Computed values

Formula	Symmetry	System	Theory	Remark	Result
tantalum	Im3̄m, #229	free-standing [111] nanowire (d = 1.97 nm), 48 atoms in one repeat length	r²SCAN	this method missed its lab check on elements' work functions	workfunction ϕ 4.50 eV
Mo(100) + 1.3 H/nm² (adsorbed on the bare surface)	-	periodic surface cell, 0.79 nm² in area	rev-vdW-DF2//r2SCAN+rVV10	r2SCAN+rVV10 missed its lab check on level shifts; r2SCAN+rVV10's magnetism here may be an artefact	electronic work function 4.48 eV; work function shift with respect to the unmodified surface 0.12 eV
initially clean NiSi(010) (Pnma setting, b the shortest axis) after adsorption of 3.5 S/nm²	-	periodic surface cell, 1.13 nm² in area	rev-vdW-DF2//r2SCAN+rVV10	a rebuilt layer, which a real surface needn't reach; the starting surface has a lower form	electronic work function 5.03 eV; work function shift with respect to the unmodified surface 0.16 eV
Al₃Pt₂	P3̄m1, #164	freestanding 0.8 nm (101̄0) film, 7 atomic layers, symmetric Al termination	PBEsol on rescaled r2SCAN geometries	this method missed its lab check on elements' work functions	workfunction ϕ 3.84 eV
AlOs	Pm3̄m, #221	freestanding 1.91 nm (110) film, 9-atomic-layer-thick film	r²SCAN	this method missed its lab check on elements' work functions	workfunction ϕ 4.89 eV
zirconium nitride	Fm3̄m, #225	free-standing [110] nanowire (d = 1.07 nm), 24-atom Zr₁₂N₁₂ repeat unit	r²SCAN	this method missed its lab check on elements' work functions; magnetic here, unlike the bulk, perhaps spuriously	workfunction ϕ 3.70 eV
tungsten carbide	P6̄m2, #187	freestanding 3.03 nm (101̄0) film, 24 atomic layers thick, inequivalent surfaces, C termination on top	PBEsol on rescaled r2SCAN geometries	this method missed its lab check on elements' work functions	electron work function W, mean of the top and bottom sides 5.39 eV
Re	P63/mmc	free-standing 1 nm diameter [0001] nanowire, 24 atoms per repeat	RPBE on rescaled r2SCAN geometries	this method missed its lab check on elements' work functions	workfunction ϕ 4.32 eV
Al/Cu-terminated θ-CuAl₂(101) slab with adsorbed OH	-	slab area 1.41 × 10⁻¹⁴ cm² per cell	rev-vdW-DF2	the surface itself rearranges; at best metastable in rev-vdW-DF2; lies above a mixture of thinner and denser layers in rev-vdW-DF2; may be far too high, as forms that rebuild the surface were set aside	Φ(θ = 10.7 nm⁻²) 3.55 eV; average Bader charge per adsorbate at a coverage of 10.7 nm⁻² -0.90 e; Φ(θ = 11.4 nm⁻²) 3.43 eV; average Bader charge per adsorbate at a coverage of 11.4 nm⁻² -0.88 e
Cu	Fm-3m	free-standing 1.14 nm thick (110) film, 9 atomic layers, with 5.5 N atoms/nm² adsorbed in an ordered layer on the top face	r²SCAN	this method missed its lab check on elements' work functions; the adsorbed layer is unstable against desorbing as molecules	electron work function W, mean of the top and bottom sides 4.63 eV
Al₃Ir	P6₃/mmc, #194	free-standing [0001] nanowire (d = 0.45 nm), 8-atom Al₆Ir₂ repeat unit	PBEsol on rescaled r2SCAN geometries	this method missed its lab check on elements' work functions; partly reconstructed from the ideal cut; run without spin, though it may be magnetic	workfunction ϕ 4.16 eV
atomic C adlayer on Ir(100)	-	slab area 1.19 × 10⁻¹⁴ cm² per cell	rev-vdW-DF2	the surface itself rearranges; a forced packing, past saturation	Φ(θ = 15.9 nm⁻²) 5.61 eV; average Bader charge per adsorbate at a coverage of 15.9 nm⁻² -0.48 e
Al₃Hf	I4/mmm, #139	freestanding 0.94 nm (112) film, D0₂₂ structure, 4 atomic layers	RPBE on rescaled r2SCAN geometries	this method missed its lab check on elements' work functions	workfunction ϕ 3.99 eV
CH₃CH(CH₂)CH₃ adlayer on Al-terminated D0_23 ZrAl₃(110)	-	slab area 1.47 × 10⁻¹⁴ cm² per cell	rev-vdW-DF2	the surface itself rearranges; may be far too high, as forms that rebuild the surface were set aside	Φ(θ = 6.1 nm⁻²) 4.18 eV; average Bader charge per adsorbate at a coverage of 6.1 nm⁻² -0.71 e
Al(100) + 18.9 N/nm² (adsorbed on the bare surface)	-	periodic surface cell, 1.27 nm² in area	rev-vdW-DF2//r2SCAN+rVV10	a rebuilt layer, which a real surface needn't reach; r2SCAN+rVV10 missed its lab check on level shifts	electronic work function 3.44 eV; work function shift with respect to the unmodified surface -1.00 eV
niobium disilicide	P6₂22, #180	free-standing [101̄0] nanowire (d = 0.97 nm), 42-atom Nb₁₄Si₂₈ repeat unit	RPBE on rescaled r2SCAN geometries	this method missed its lab check on elements' work functions	workfunction ϕ 4.08 eV
Os2Al3	I4/mmm	free-standing 1.34 nm diameter [100] nanowire, 32 atoms per repeat, as Al19Os13	r²SCAN	this method missed its lab check on elements' work functions; magnetic here, unlike the bulk, perhaps spuriously	workfunction ϕ 4.35 eV
Cp adsorbates on Ni₂Al₃(101̄1) with Al termination	-	slab area 1.93 × 10⁻¹⁴ cm² per cell	rev-vdW-DF2	-	Φ(θ = 3.6 nm⁻²) 4.12 eV; average Bader charge per adsorbate at a coverage of 3.6 nm⁻² -1.25 e; Φ(θ = 4.1 nm⁻²) 4.22 eV; average Bader charge per adsorbate at a coverage of 4.1 nm⁻² -1.03 e; Φ(θ = 5.2 nm⁻²) 4.09 eV; average Bader charge per adsorbate at a coverage of 5.2 nm⁻² -0.97 e
an adlayer of EtCp on Rh(100)	-	1.16 nm² cell	rev-vdW-DF2	-	Φ(θ = 3.4 nm⁻²) 3.58 eV; average Bader charge per adsorbate at a coverage of 3.4 nm⁻² -0.33 e
PtSi	Pnma	free-standing 1.68 nm thick (100) film, 24 atomic layers, both faces Si-terminated and cut 0.96 Å above the next Pt layer	PBEsol on rescaled r2SCAN geometries	this method missed its lab check on elements' work functions	workfunction ϕ 5.03 eV